Calculated properties

Task: estimate the r2SCAN result for ordered Mg0.5Zn0.5Hf2(110) (P4/mmm, #123) (8.9 Å thin film).
Answer: mean NN distance 2.909 Å, distance between the top and bottom atomic planes of the slab 7.346 Å and minimum distance between any two atoms 2.805 Å

Task: estimate the HSE06 result for ordered GaP0.2Sb0.8(100) (Imm2, #44) (8.5 Å thin film).
Answer: electron affinity 3.7 eV